DFT results

[r2SCAN on HSE06 geometries] wurtzite AlN (P63mc), Ti on Al's site next to Zr on Al's site, charge -1, spin 1/2, about Cs symmetry, nucleus: Al with 4 N at 1.85 to 1.91 Å, 4.08 Å from the atom with the most spin, mean of 2 alike (remark: the ground state is unsure; the isotropic part lacks core polarization): a_iso(²⁷Al) = -8.22 MHz, ²⁷Al dipolar hyperfine coupling b (A_∥ = a_iso + 2b) = 1.35 MHz